Simulation summary

* MgGeAs2 (I-42d), (110) surface, 4.2 Å film: r2SCAN (remark: doubtful: it includes the strain energy of another functional's geometry) surface energy 0.58 J/m2
* Ba2ClP (R-3m, No. 166), (11-20) slab, 9.2 Å thick layer: SCAN (remark: doubtful: it includes the strain energy of another functional's geometry) surface energy 0.63 J/m2
* Al7Co (P2/m, No. 10), (110) slab, 9.6 Å thick layer: PBEsol surface energy 0.78 J/m2
* stishovite (O2Si) (P4_2/mnm, No. 136), (001) slab, 4.0 Å thick layer: PBE+D3(BJ) (remark: doubtful: it includes the strain energy of another functional's geometry) surface energy 3.27 J/m2; vs experimental value: O2Si (amorphous): mean surface energy 0.259 J/m² (296 K, surface in air, HF solution calorimetry)
* ordered GaP0.8As0.2 (R3m, No. 160), (11-20) slab, 7.8 Å thick layer: PET-OMAD-S+D3(BJ) (machine-learned potential) surface energy 1.11 J/m2
* zinc-blende CdTe (F-43m, No. 216), (110) slab, 6.9 Å thick layer: PBEsol surface energy 0.29 J/m2
* IMgScSe2 (I-4m2, No. 119), (100) slab, 4.3 Å thick layer: PBEsol surface energy 0.20 J/m2
* MoTi (Cmmm, No. 65), (100) slab, 11.1 Å thick layer: LDA (remark: doubtful: it includes the strain energy of another functional's geometry) surface energy 2.85 J/m2
* Fe2Si (P-3m1, No. 164), (10-10) slab, 6.8 Å thick layer: PBE surface energy 2.13 J/m2
* NbW3 (Cmmm), (010) surface, 4.5 Å film: PBEsol surface energy 3.24 J/m2
* fcc Ru, (110) slab, 8.0 Å thick layer: PBEsol surface energy 3.26 J/m2
* Ga2IrLi (Fm-3m, No. 225), (110) slab, 8.5 Å thick layer: PBEsol surface energy 1.15 J/m2
* ordered Ga0.5Al0.5P (R3m, No. 160), (11-20) slab, 3.9 Å thick layer: RPBE surface energy 0.57 J/m2
* PdSi2Ti (P2_1/m, No. 11), (010) slab, 5.3 Å thick layer: vdW-DF-cx (remark: doubtful: it includes the strain energy of another functional's geometry) surface energy 1.76 J/m2
* AsNiSi (F-43m, No. 216), (110) slab, 3.9 Å thick layer: revPBE (remark: doubtful: it includes the strain energy of another functional's geometry) surface energy 0.60 J/m2
* AsIn (Pa-3, No. 205), (001) slab, 11.1 Å thick layer: r²SCAN+D4 (remark: doubtful: it includes the strain energy of another functional's geometry) surface energy 0.56 J/m2; vs experimental value: AsIn (F-43m): surface energy 0.43 J/m² (single crystal, (110) face, indentation)
* B6Eu (Pm-3m, No. 221), (110) slab, 8.8 Å thick layer: PET-OMat-S (machine-learned potential) surface energy 2.65 J/m2
* AuCuSb2 (P-3m1, No. 164), (10-10) slab, 3.7 Å thick layer: PBEsol+D3 (remark: doubtful: it includes the strain energy of another functional's geometry) surface energy 0.86 J/m2
* InN (F-43m), (110) surface, 5.3 Å film: PBE+D3(BJ) (remark: doubtful: it includes the strain energy of another functional's geometry) surface energy 1.63 J/m2
* ScAuGe (P63mc), (11-20) surface, 4.3 Å film: MACE-MPA-0 (machine-learned potential) (remark: doubtful: the cells may differ in a second way, such as a distortion that only some of them made, so their differences needn't come from the stated change) surface energy 1.08 J/m2
* GeSc2Se2Te2 (Imm2, No. 44), (100) slab, 8.3 Å thick layer: r2SCAN (remark: doubtful: it includes the strain energy of another functional's geometry) surface energy 0.23 J/m2
* O2Ti (anatase), (110) slab, 4.0 Å thick layer: WC (remark: doubtful: it includes the strain energy of another functional's geometry) surface energy 1.53 J/m2; vs experimental value: O2Ti (anatase, I41/amd): mean surface energy 0.7 J/m²
* PbPdRuZn (P4mm, No. 99), (110) slab, 9.1 Å thick layer: r²SCAN+SOC (remark: doubtful: it includes the strain energy of another functional's geometry) surface energy 0.83 J/m2
* BGaSb2 (R3m, No. 160), (11-20) slab, 4.0 Å thick layer: PBEsol surface energy 0.49 J/m2